{"formula": "wurtzite gallium nitride", "case": "manganese-vacancy pair (MnGa–VGa), charge -2, spin 3/2, about Cs symmetry, nucleus: Ga with 4 N at 1.92 to 1.96 Å, 3.17 Å from the atom with the most spin, mean of 2 alike", "xc": "DD-PBE0 on HSE06 geometries", "remark": "may be spin-contaminated; the isotropic part lacks core polarization", "⁶⁹Ga isotropic hyperfine coupling [MHz]": 47.9, "Ga-69 dipolar hyperfine constant A_dip (A∥ = A_iso + 2A_dip) [MHz]": 2.41}